compound, case, theory, remark, work function with the adsorbate [eV]
clean NiAl(110) slab, "intact adsorbed ZrCl4, θ = 1.08 nm⁻²", r2SCAN on r2SCAN+rVV10 geometries, -, 4.84
(2×2)-O_hcp/Ru(0001) at θ_O = 0.25, "reacted GaMe3 (split into CH3Ga (on Ru) and 2 × CH3 (on Ru)), θ = 0.99 nm⁻²", r2SCAN on r2SCAN+rVV10 geometries, other products may be lower, 4.73
bare RuAl(110), "reacted BCl3 (split into BCl2 (on Ru) and Cl (on Al and Ru)), coverage 1.00 per nm²", r2SCAN on r2SCAN+rVV10 geometries, other products may be lower, 4.78
half-monolayer (2×1) phase of O in triply coordinated sites on Mo(110), "intact adsorbed MeSO3H, θ = 0.89 nm⁻²", r2SCAN on r2SCAN+rVV10 geometries, "at best metastable, as a reacted form is lower", 4.90
bare Ir(111), "adsorbed product of the step N2H4 → NH2* + NH2* (N2H4 dissociates at its N-N bond), coverage 0.98 per nm²", r2SCAN on r2SCAN+rVV10 geometries, the product may have lower forms, 4.36
pristine (010) facet of Pnma NiSi (smallest lattice constant b), "intact adsorbed HBr, θ = 0.89 nm⁻²", r2SCAN on r2SCAN+rVV10 geometries, "the thin slab distorts; the surface is metastable, as it has a lower form; at best metastable, as a reacted form is lower", 4.29
clean TiN(100) slab, "reacted hexafluoroacetylacetone (enol) (split into C5H2F5O2 (on Ti) and F (on Ti)), θ = 0.86 nm⁻²", r2SCAN on r2SCAN+rVV10 geometries, other products may be lower, 3.66